Compound & Symmetry & System & Theory & Remark & Result \\
\hline
4H-silicon carbide & - & Fe interstitial, 4H phase, in the +2 charge state & r²SCAN & such values missed their lab check; the frozen core may make Si's shifts 10 to 20% too large & average change in silicon 2p binding energy from its perfect-crystal value for 3 atoms 2.1 Å from the defect center (initial-state approximation) 1.35 eV; average change in silicon 2p binding energy from its perfect-crystal value for 3 atoms 2.6 Å from the defect center (initial-state approximation) 0.95 eV; average change in silicon 2p binding energy from its perfect-crystal value for 3 atoms 3.6 Å from the defect center (initial-state approximation) 0.76 eV \\
P/W2N(001) (single adatom, clean surface, tetragonal β-Mo2N structure type) & - & - & rev-vdW-DF2 & the same calculation in r2SCAN+rVV10 missed its lab check on barriers; the surface is metastable, as it has a lower form & adatom migration barrier for hopping in the most favourable direction 2.169 eV; hopping barrier in the direction with the second-lowest diffusion barrier 2.208 eV \\
amorphous InGaZnO4 & - & In atom (bonded to 5 O; to 6 O without the defect; 3.93 Å from the defect) at an O vacancy with one H 2.2 Å away (charge -1; as H on metal; the missing O was bonded to 1 In, 1 Ga and 1 Zn; the metals nearest to the vacant site are In at 1.6 Å, Ga at 1.7 Å, Zn at 2.5 Å, Zn at 2.7 Å and Ga at 3.7 Å) & r²SCAN & such values missed their lab check, which had only other elements; a learned potential made the glass; metals trap two of the electrons, and in HSE06 such forms are almost never as stable as charge +1 & ¹¹⁵In C_Q 159 MHz; quadrupolar asymmetry parameter η_Q 0.55 \\
amorphous InGaZnO_x (In/Ga/Zn molar ratio 1/4/1) & - & O atom (of a hydroxyl; neighbours Ga at 2.06 Å (which has 5 O), In at 2.12 Å (5 O); H at 0.993 Å; 0.99 Å from the defect) at interstitial H (charge -1; as a hydroxyl; nearest metals Ga at 2.4 Å, In at 2.4 Å, Ga at 2.5 Å, Zn at 2.6 Å and Ga at 2.7 Å) & LAK on r²SCAN geometries & such values missed their lab check; a learned potential made the glass; metals trap two of the electrons, and in HSE06 such forms are almost never as stable as charge +1 & ¹⁷O C_Q -5.41 MHz; quadrupolar asymmetry parameter η_Q 0.71 \\
AlN (aluminum nitride) & - & Y–vacancy complex (Y_Al–Va_N), charge -1, spin 1, about Cs symmetry, nucleus: Al with 3 N at 1.90 to 1.95 Å, 2.91 Å from the atom with the most spin, mean of 2 alike & r²SCAN on HSE06 geometries & the ground state is unsure & aluminum-27 nuclear quadrupole coupling eQV_zz/h -4.40 MHz; ∫(ρ↑ − ρ↓) dV over the atom's Voronoi cell 0.266 electrons \\
Ru(0001), with a quarter layer of O in hcp hollows (2×2) & - & C atom (bonded to O and Cr; one of 3 alike) of intact adsorbed Cr(CO)6, coverage 0.99 per nm² & PBEsol ΔSCF on r²SCAN+rVV10 geometries & its lab check passed, but had no case like this; at best metastable, as a reacted form is lower & C 1s core-level binding energy (CLBE, Fermi-level reference, aligned to one measured peak) 286.27 eV \\
low-cristobalite SiO2(101) (single-silanol coverage: 4.9 nm⁻²) & - & band of the O-H stretch of weakly hydrogen-bonded OH bonded to Si (the lower in wavenumber of 2 such; one mode per cell) at the reacting site before the step Al-O-H* + HfCl4 → Al-O-HfCl3* + HCl (earlier: AlMe3 monomer binds at O-H and loses Me as CH4, then H2O replaces the grafted group's Me with OH, releasing CH4 (twice)), 1.6 nm² supercell & rev-vdW-DF2 & such values missed their lab check in r2SCAN+rVV10 & wave number (harmonic) 3549 cm-1 \\
perovskite KTaO3:Na (4 Na_K per 8 f.u.) & - & 1 SQS cell, stress = 0 & HSE06 on r²SCAN+rVV10 geometries & not checked against measurements & total energy relative to the perovskite end members (0.5 KTaO3 + 0.5 NaTaO3) 44.5 meV per formula unit \\
bare Re(0001) & - & ordered monolayer of the thiol C4H10S (R-SH → RS* + ½ H2, R = butyl), 5.08 molecules per nm², 1 per cell & r²SCAN+rVV10 on rev-vdW-DF2 geometries & this kind of calculation missed its lab check; such changes were mostly too negative & work-function modification Δϕ due to the coating -1.64 eV \\
Si2H6 adsorbed on Ir(111) precovered with hexafluoroacetylacetonate at 1.9 per nm² & - & 1.61 nm² cell, hfac: hexafluoroacetylacetonate & rev-vdW-DF2 & an adsorbed state may be short-lived; only a state on top of the layer, and a chemisorbed one may have been missed; it may split as it lands & net adsorbate charge (Bader partitioning of the electron density) 0.05 e; change in work function due to adsorption 0.01 eV; highest harmonic vibrational frequency of the adsorbate 2171 cm-1 \\
amorphous indium zinc oxide with an atomic In:Zn ratio of 5:1 & - & O atom (bonded to 3 In; 2.92 Å from the defect) at an O vacancy (charge +2; the missing O was bonded to 2 In and 2 Zn; nearest metals Zn at 2.3 Å, In at 2.4 Å, In at 2.4 Å, Zn at 2.7 Å and In at 3.8 Å) & r²SCAN & not checked against measurements; a learned potential made the glass; without the cell's charged background, about 0.2 eV higher per unit of positive charge; with the core hole its sign may differ & initial-state ΔBE(O 1s) vs. the O mean in the defect-free film -0.15 eV; O 1s binding energy shift in the initial-state approximation, relative to the same atom without the defect 0.34 eV \\
atomic I adsorbed on Si-terminated CoSi2(111) precovered with 3.4 (EtCp) per nm² & - & 1.49 nm² cell & r²SCAN+rVV10//rev-vdW-DF2 & the same calculation in rev-vdW-DF2 missed its lab check on clean surfaces; the layer has a lower arrangement that the search missed; the clean surface's cell may differ in width & adsorption energy difference from the bare surface (positive if weaker) 0.29 eV \\
hydroxylated MgO(111), with 13.1 bridging OH per nm² & - & surface O atom (bonded to H and 3 Mg, and to C of the adsorbate; donating an H bond to O; 0.3 Å above the adsorbate-free surface's top heavy atom) beside intact adsorbed CF2, coverage 1.09 per nm² & HSE06 ΔSCF on r²SCAN+rVV10 geometries & its lab check passed, but had no case like this; at best metastable, as a reacted form is lower & O 1s BE (vs. E_vac of the adsorbate-free surface, one-point calibration to experiment) 535.96 eV; binding energy offset of the oxygen 1s photoemission peak from the substrate's own peak 3.87 eV \\
the reaction MoO2Cl2* → MoOCl2* + O* on Mo(110) precovered with 7.1 CO per nm² & - & 1.12 nm² cell & harmonic transition-state theory on RPBE//rev-vdW-DF2 & may be too fast, as any rise to the separated fragments isn't counted & log10 of the reactive uptake coefficient at 300 °C, excluding site blocking by the layer 0.0 \\
anatase titanium dioxide & - & Ni on the Ti site & HSE & this charge state isn't settled & displacement of Ni from the lattice site in charge state +4 0.39 Å \\
amorphous gallium zinc oxide with an atomic Ga:Zn ratio of 5:1 & - & Ga atom (bonded to 4 O; 2.73 Å from the defect) at interstitial H (charge +1; as a hydroxyl; nearest metals Ga at 2.3 Å, Zn at 2.3 Å, Ga at 2.6 Å, Ga at 2.7 Å and Ga at 2.8 Å) & r²SCAN & such values missed their lab check; a learned potential made the glass; includes a lasting rearrangement of the glass & ⁷¹Ga quadrupole coupling constant (C_Q) 26.0 MHz; quadrupolar asymmetry parameter η_Q 0.38 \\
clean Ti(0001) & - & ordered monolayer of the amine C10H6F17N (R-NH2 → RNH2*, R = 1H,1H,2H,2H-perfluorodecyl), areal density 3.37 nm⁻², 1-molecule supercell & optB88-vdW on rev-vdW-DF2 geometries & not checked against measurements; r2SCAN+rVV10's magnetism here may be an artefact; noisy by about 0.05 eV & φ (uncoated substrate) 4.58 eV \\
amorphous indium gallium oxide with an atomic In:Ga ratio of 1:2 & - & Ga atom (bonded to 4 O at 1.82 to 1.96 Å), undefected host, quenched structure no. 8 & HSE06 on r²SCAN geometries & such values missed their lab check; a learned potential made the glass & ⁷¹Ga quadrupole coupling constant (C_Q) 26.0 MHz \\
Ti at the Σ19 (331)[1-10] symmetric tilt grain boundary in fcc Al & - & substituting for Al, 5.75 solute atoms per nm² & r²SCAN & - & closest Ti-Al approach 2.77 Å; minimum Ti-Ti distance 2.82 Å; increase in normal expansion over the pure, solute-free grain boundary 0.10 Å \\
Si-doped Σ9 (114)[1-10] symmetric tilt grain boundary in bcc W & - & substitutional (W replaced), solute loading 1.17 atoms per nm² & LAK + Landauer transport & the same calculation in r2SCAN missed its lab check on pure metals' clean boundaries; may not be converged & solute-induced increase in specific grain boundary resistance 0.030 fΩ m²; areal resistance 1.58 fΩ m²; mean electron reflectivity 54.7 %; Landauer G/A 0.3468 ×10¹⁵ S/m² \\
pristine monoclinic HfO2(-111) & - & C atom (in C4H10Ga; bonded to 3 H and C; 2.3 Å above the adsorbate-free surface's top heavy atom) of the adsorbed product of the step GaEt3 → GaEt2* + Et*, adsorbate coverage of 0.76 per nm² & PBEsol ΔSCF on r²SCAN+rVV10 geometries & not checked against measurements; the product may have lower forms & C 1s XPS chemical shift vs. C bonded to 3 H and one C in gaseous TEGa -0.36 eV \\
reaction Al(CH3CH(CH2)CH3)3* → Al(CH3CH(CH2)CH3)2* + CH3CH(CH2)CH3* on Al/Ni-terminated NiAl(110) precovered with 1.2 iPr-amd per nm² & - & 1.64 nm² cell, iPr-amd: N,N'-diisopropylacetamidinate & harmonic transition-state theory on r²SCAN+rVV10//rev-vdW-DF2 & the same calculation in rev-vdW-DF2 missed its lab check on clean surfaces' barriers; getting through the layer probably has a higher barrier; may be too fast, as any rise to the separated fragments isn't counted & log10 of the reactive uptake coefficient at 300 °C, excluding site blocking by the layer -5.3 \\
SiH3 adsorbate on Pt(111) & - & - & RPBE//rev-vdW-DF2 & the same calculation in rev-vdW-DF2 missed its lab check & ΔE_f [SiH4(g)/H2(g) reference] -0.75 eV \\
GaN (gallium nitride) & - & As–F complex (As_N–F_N), net spin moment: 1 μB for charge +1, 0 μB for charge 0 & HSE & one charge is never the lowest (negative U) & (+/0) CTL above the VBM 1.96 eV; donor ionization energy (+/0) 1.25 eV \\
amorphous gallium zinc oxide with an atomic Ga:Zn ratio of 1:2 & - & O atom (bonded to 1 Ga and 2 Zn; to 1 Ga and 3 Zn without the defect; 3.46 Å from the defect) at an O vacancy holding two H (charge 0; as two H on metals; the missing O was bonded to 1 Ga and 3 Zn; nearest metals Zn at 2.0 Å, Ga at 2.2 Å, Zn at 2.3 Å, Zn at 2.3 Å and Ga at 3.3 Å) & r²SCAN & not checked against measurements; a learned potential made the glass; with the core hole its sign may differ & initial-state ΔBE(O 1s) vs. the O mean in the defect-free film 0.04 eV; O 1s binding energy shift in the initial-state approximation, relative to the same atom without the defect -0.23 eV \\
amorphous InGaZnO_x (In/Ga/Zn molar ratio 1/3/6) & - & O atom (bonded to 2 In and 1 Zn; to 2 In, 1 Ga and 1 Zn without the defect; 2.80 Å from the defect) at an O vacancy (charge +2; the missing O was bonded to 3 In and 1 Zn; nearest metals Zn at 2.4 Å, In at 2.4 Å, In at 2.5 Å, In at 2.7 Å and In at 2.9 Å) & r²SCAN & not checked against measurements; a learned potential made the glass; includes a lasting rearrangement of the glass; without the cell's charged background, about 0.2 eV higher per unit of positive charge; with the core hole its sign may differ & initial-state ΔBE(O 1s) vs. the O mean in the defect-free film -0.25 eV; O 1s binding energy shift in the initial-state approximation, relative to the same atom without the defect -0.20 eV \\
Mo3Si (trimolybdenum silicide) & Pm-3n, No. 223 & Ru on the Si site, chemical potentials bounded by the elemental phases or spontaneous vacancy formation, competing compounds not considered & RPBE on r²SCAN geometries & not checked against measurements & solution energy of Ru under Mo-rich conditions, relative to bulk Ru 0.45 eV; solution energy of Ru under Si-rich conditions, relative to bulk Ru 1.67 eV \\
free-standing rutile (P42/mnm) TiO2(110) slab with 6 cation layers & - & p(2×1), clean surfaces, 1 Si on Ti sites per 38 Å², dopants in the central layers & r²SCAN+rVV10 & not checked against measurements & mean doping-induced bond-vector change in cation layer 1 from the surface, averaged over both faces 0.01 Å; mean doping-induced bond-vector change in cation layer 2 from the surface, averaged over both faces 0.03 Å; mean doping-induced bond-vector change in cation layer 3 from the surface, averaged over both faces 0.07 Å \\
hexagonal germanium dioxide & - & F–vacancy complex (F_O–Va_O), charge 0, spin 1/2, about C1 symmetry, nucleus: O with 2 Ge at 1.73 to 1.78 Å, 1.78 Å from the atom with the most spin, the higher in isotropic coupling's size of 2 such & HSE & this charge is never the stable one & ¹⁷O isotropic hyperfine coupling constant -58.6 MHz; ¹⁷O dipolar hyperfine coupling T (A∥ = a_iso + 2T) -12.2 MHz; e²qQ/h for ¹⁷O -7.18 MHz; electric field gradient asymmetry parameter 0.64; ∫(ρ↑ − ρ↓) dV over the atom's Voronoi cell 0.074 electrons; atomic s spin population ρ_s (PAW sphere) 0.007 electrons \\
amorphous indium gallium oxide with an atomic In:Ga ratio of 3:1 & - & In atom (bonded to 4 O; 2.73 Å from the defect) at an O vacancy holding two H (charge +2; as one H on metal and a hydroxyl; the missing O was bonded to 3 In and 1 Ga; nearest metals Ga at 2.0 Å, In at 2.1 Å, In at 2.2 Å, In at 2.4 Å and In at 3.6 Å) & r²SCAN & such values missed their lab check, which had only other elements; a learned potential made the glass & ¹¹⁵In C_Q 194 MHz; quadrupolar asymmetry parameter η_Q 0.89 \\
Se-Ga-Ga-Te-Te-Ga-Ga-Se (bottom to top) Ga2SeTe bilayer of GaSe-type layers in AbbA CbbC stacking & - & stacking order: bottom → top, anions: uppercase & LDA & not checked against measurements & valence band maximum with respect to the top-surface vacuum level -5.485 eV; conduction band minimum relative to the top vacuum level -4.439 eV \\
Ti2AlC & P63/mmc, No. 194 & interstitial In diffusion & RPBE on r²SCAN geometries & not checked against measurements & in-plane migration barrier, (001) plane 0.78 eV; E_m (3D), upper bound 8.85 eV; dissolution energy of In at the rate-limiting saddle point (reference: bulk indium) 1.82 eV \\